Calculations on CaY2Ru (P4/mmm) with PET-OMat-S (machine-learned potential) yield an elastic constant C44 of 17.26 GPa, a Poisson's ratio (Hill average) of 0.280, a longitudinal speed of sound in a polycrystal of 3.892 km/s, a transverse speed of sound in a polycrystal of 2.152 km/s and an elastic Debye temperature of 234.1 K.

Calculations on LaTi2Zn (P4mm) with PET-OMat-S (machine-learned potential) yield an elastic constant C44 of 30.10 GPa, a Poisson's ratio (Hill average) of 0.328, a longitudinal speed of sound in a polycrystal of 4.095 km/s, a transverse speed of sound in a polycrystal of 2.073 km/s and an elastic Debye temperature of 250.6 K.